Computed values

According to TASK, interstitial H near the interface of amorphous HfO2 on amorphous In2O3 (0.5 Å into the amorphous HfO2 from interface 2, bonded to 1 O at charge +1, bonded to 2 In at charge -1) (remark: one site in one model; its depth differs with its charge; the same calculation in HSE06 missed its lab check) has a U_eff = E(q+1) + E(q−1) − 2E(q) at q = 0 of -4.20 eV.
According to DFT-r2SCAN, H interstitial defect in a low-density amorphous InGaZnO4 network (5.24 g cm⁻³) (structure 2, 168 atoms per cell, E_F = E_C, μ = ½E(H2)) (remark: a learned potential made the glass; not checked against measurements; the trap may ionise in a larger cell) has a formation energy of a hydroxyl with two nearby trapped electrons at the most stable site in charge state -1 of 0.26 eV.
According to LAK on r2SCAN geometries, a Zn atom (bonded to 4 O; to 5 O without the defect; 3.59 Å from the defect) at an O vacancy holding one H (charge -1; as H on metal; the missing O was bonded to 1 In and 2 Ga; nearest metals Ga at 1.9 Å, In at 2.5 Å, Ga at 2.7 Å, In at 3.0 Å and In at 3.6 Å) in amorphous phase of In-Ga-Zn-O with 1:2:1 cation stoichiometry (remark: such values missed their lab check; a learned potential made the glass; metals trap two of the electrons, and in HSE06 such forms are almost never as stable as charge +1; includes a lasting rearrangement of the glass) has a zinc-67 quadrupolar coupling C_Q of 36.9 MHz.
At the scalar-relativistic CCSD(T) level, a pair of neutral Ga and Sr atoms in vacuum (CM-frame energies, classical scattering off the repulsive wall of the lowest electronic state found) (remark: not checked against measurements) shows a diffusion cross section at 100 eV of 4.34 Å², a diffusion cross section at 300 eV of 2.58 Å², a diffusion cross section at 1000 eV of 1.41 Å² and a diffusion cross section at 3000 eV of 0.744 Å².
According to LAK + Boltzmann transport with a constant mean free path, Ti2Ga3 (space group P4/m, #83) (DFT-r2SCAN optimised crystal structure) (remark: the same calculation in r2SCAN missed its lab check; the mean Hall coefficient's sign depends on the scattering that is assumed) has a normal Hall coefficient at 295 K (low field along a, negative for n-type conduction) of 3.03 ×10⁻¹⁰ m³/C, an ordinary Hall resistivity per unit field ρ_H/B at 295 K for weak B along c (negative for electron-like conduction) of -0.813 ×10⁻¹⁰ m³/C and an orientation-averaged normal Hall coefficient at 295 K (low field, negative for n-type conduction) of 1.75 ×10⁻¹⁰ m³/C.
At the r2SCAN on HSE06 geometries level, the oxygen–oxygen complex (O_i–O_i) in bixbyite In2O3 (space group Ia-3, #206) (charge +1, spin 1/2, about C1 symmetry, nucleus: In with 6 O at 2.09 to 2.23 Å, 2.2 Å from the atom with the most spin) (remark: the isotropic part lacks core polarization) shows a ¹¹⁵In isotropic hyperfine constant of -38.3 MHz and a b(¹¹⁵In) (A∥ = a + 2b) of -1.34 MHz.
According to scalar-relativistic r2SCAN, a pair of neutral Na and Ba atoms in vacuum (lowest of the calculated electronic states) has an energy of the next electron configuration found above the lowest at 0.2 Å separation of 0.20 eV, an energy of the next electron configuration found above the lowest at 0.25 Å separation of 0.32 eV, an energy of the next electron configuration found above the lowest at 0.3 Å separation of 0.29 eV, an energy of the next electron configuration found above the lowest at 0.35 Å separation of 0.06 eV, an energy of the next electron configuration found above the lowest at 0.4 Å separation of 0.12 eV and an energy of the next electron configuration found above the lowest at 0.45 Å separation of 0.21 eV.
At the HSE06 on r2SCAN geometries level, an H atom (of a hydroxyl; nearest O at 0.989 and 1.77 Å; its O has Zn at 2.04 Å (which has 4 O), Zn at 2.18 Å (4 O), In at 2.18 Å (6 O)) at interstitial H (charge -1; as a hydroxyl; nearest metals In at 2.5 Å, Zn at 2.5 Å, In at 2.6 Å, In at 2.6 Å and Zn at 2.7 Å) in amorphous In-Ga-Zn oxide (In:Ga:Zn = 2:1:1) (remark: such values missed their lab check, which had only other elements; a learned potential made the glass; metals trap two of the electrons, and in HSE06 such forms are almost never as stable as charge +1) shows a ²H NMR quadrupolar coupling parameter C_Q of 0.222 MHz and an asymmetry parameter η of the electric field gradient tensor of 0.08.